| Formula | Symmetry | Case | Method | Remark | Equilibrium activation energy of diffusion by Hf vacancies, from its most stable site (Hf-rich) [eV] | Equilibrium activation energy of diffusion by N vacancies, from its most stable site (Hf-rich) [eV] | Equilibrium activation energy of diffusion by Hf vacancies, from its most stable site (N-rich) [eV] | Equilibrium activation energy of diffusion by N vacancies, from its most stable site (N-rich) [eV] |
|---|---|---|---|---|---|---|---|---|
| HfN (hafnium nitride) | #225 | Co solute, chemical potentials bounded by the elemental phases or spontaneous vacancy formation, competing compounds not considered | r2SCAN meta-GGA | this method missed its lab check | 4.59 | 2.96 | 3.34 | 5.25 |